DFT results

- Sr3RuFe2O9 (space group P-3m1), -0.5% biaxial strain in the (11-20) plane: DFT-PBEsol net magnetization 0.64 Bohr magnetons per atom
- tetragonal NiCo₆Ag (space group P4/mmm, #123): DFT-HSE06 (remark: doubtful: the cell isn't fully relaxed) net magnetization 1.61 Bohr magnetons per atom
- trigonal Ni₅Cu₇ (space group P3m1, #156), biaxially strained by -1.2% in the (0001) plane: PET-OMat-S (machine-learned potential) ΔE vs. the undeformed cell 3.634 meV per atom, average in-plane stress (tensile positive) -4.482 GPa
- triclinic SnGe₂C₃Si₂ (space group P1, #1), biaxially strained by -1.2% in the (001) plane: DFT-HSE06 computed direct gap Eg,dir 0.660 eV, ΔE vs. the undeformed cell 3.677 meV per atom, average in-plane stress (tensile positive) -3.478 GPa
- hcp Co (space group P63/mmc): DFT-r2SCAN net magnetization 1.73 Bohr magnetons per atom [measured: saturation moment per atom 1.7 μB (0 K)]
- Na2InAlSe4 (space group I-4): DFT-HSE06 formation energy -1.07 eV per atom
- C16H6N4O4 (space group P21), at 4.5 GPa: HSE06+D3(BJ) computed direct gap Eg,dir 2.063 eV
- CuAuNiSn2 (space group P3m1): PET-OMat-S (machine-learned potential) average volume per atom 18.1 A^3/atom